Simulation summary

[r2SCAN+rVV10] dried amorphous SiO2, with strained, exposed Si and 1.4 free OH per nm², reaction O-H* + AsH3 → O-AsH2* + H2, 1.45 nm² cell (remark: one patch of a glass that a learned potential made; the slab has a lower form): Bader charge of the reacting O atom at the transition state = -1.48 e, Bader charge of the reacting As atom at the transition state = 1.11 e